Computed values

triclinic AuY$_7$O$_{12}$ in P1, no. 1, small pair separation
functional: r2SCAN+D3(BJ)
remark: doubtful: it includes the strain energy of another functional's geometry
interaction energy of the pair (negative for attraction): -1.550 eV